According to HSE06 on r²SCAN geometries, cubic AlAs [F-43m] (biaxial tension, ε_xx = ε_yy, σ_zz = 0, z ⊥ (100)) (remark: not checked against measurements; a rough estimate, from a coarse k-mesh) has an ideal biaxial strength (estimated at r2SCAN's peak strain) of 14.9 GPa. According to r²SCAN, cubic RuSi [Pm-3m] (biaxial tension, ε_xx = ε_yy, σ_zz = 0, z ⊥ (110)) (remark: not checked against measurements; run without spin, though a magnetic state lies lower at the highest stress; in r2SCAN an instability sets in before the peak) has an ideal biaxial strength (first peak of the true stress) of 25.5 GPa, an engineering biaxial strain at the peak stress of 12 % and a ratio of the ideal strength to the biaxial modulus of 0.060. At the r²SCAN level, cubic Ru [Fm-3m] (biaxial tension, ε_xx = ε_yy, σ_zz = 0, z ⊥ (111)) (remark: not checked against measurements; run without spin, though a magnetic state lies lower at the highest stress; in r2SCAN an instability sets in before the peak) shows an ideal biaxial strength (first peak of the true stress) of 44.3 GPa, an engineering biaxial strain at the peak stress of 14 % and a ratio of the ideal strength to the biaxial modulus of 0.059. At the r²SCAN level, hexagonal ZnO [P6_3mc] (WZ, isotropic in-plane tensile strain in (0001), out-of-plane σ_zz = 0) (remark: not checked against measurements) shows an ideal biaxial strength (first peak of the true stress) of 10.2 GPa, an engineering biaxial strain at the peak stress of 6 % and a ratio of the ideal strength to the biaxial modulus of 0.045.